Simulation summary

HSE gives a (11-20) slab of AlC2Nb (No. 166) (9.3 Å thick film) a work function of 4.29 eV. SOGGA predicts that Pt substituting for Rh in SrRhNiGa2 (I-4m2) (1 in 5) has a density of states within about 0.4 eV of the Fermi level of 0.472 states/eV per atom. vdW-DF gives a (010) slab of P6Sc5Y (No. 12) (16.9 Å thick film) (remark: doubtful: it includes the strain energy of another functional's geometry) a surface energy of 1.59 J/m2. GGA-PBEsol gives Al12Ru (No. 204) an energy of formation of -0.17 eV/atom.